Computed values

[r2SCAN meta-GGA] monoclinic hafnia, nitrogen–hydrogen complex (N(i)–H(i)), charge +2, atom: Hf with 7 O at 2.02 to 2.25 Å, 1 H at 2.38 Å and 1 N at 2.45 Å, 2.4 Å from the defect: Bader charge of Hf (ground state) = 2.61 e, change in the Bader charge of Hf (from the perfect crystal) = -0.04 e